When a Hg_Al center (site 2 of 2) in Sc2GaAl2N5 [R3m] (1 in 8) is calculated with r2SCAN, the net spin moment of the cell is 1 μB and the largest spin moment on one atom is 0.155 μB.
We ran HSE06 on LaRhGa [P63/mmc] and found that its calculated band gap is 0.00 eV.
When SrCa2Zn2(100) [I4/mmm] (9.8 Å film) is calculated with r2SCAN, the mean distance to the nearest neighbour is 2.881 Å, the distance between the film's outermost nuclei is 7.832 Å and the shortest distance between two atoms is 2.395 Å.
When Cl substituting for Se (next to 3 Pt) in Pt3NiSe8 [R-3m] (1 in 32) is calculated with rVV10, the density of states within about 0.4 eV of the Fermi level is 0.341 states/eV per atom.
We ran r²SCAN+D4 on a Si_Bi center in cubic K3Bi (1 in 8) and found that its substitution energy is 3.13 eV.
When the (101) surface of CoPt [P4/nmm] (10.0 Å film) is calculated with r2SCAN, the mean distance to the nearest neighbour is 2.470 Å, the distance between the film's outermost nuclei is 8.879 Å and the shortest distance between two atoms is 2.330 Å.
We ran LDA on a Vac_Ga[0] center in Mg3Ga [Pmmn] (32-atom cell, Ga-rich) (remark: doubtful: it includes the strain energy of another functional's geometry) and found that its defect formation energy is 1.20 eV.
We ran HSEsol on Ti2Ag(100) [I4/mmm] (7.3 Å film) (remark: doubtful: it includes the strain energy of another functional's geometry) and found that its surface energy is 2.26 J/m².